First-principles data

Task: estimate the r2SCAN result for BaSrCrSnO6 [F-43m] (-1.5% biaxial strain in the (001) plane).
Answer: cell volume per atom 12.6 Å3/atom

Q: What does PBEsol give for Nb₁₁Cr [#65]?
A: The bulk modulus K is 185 GPa.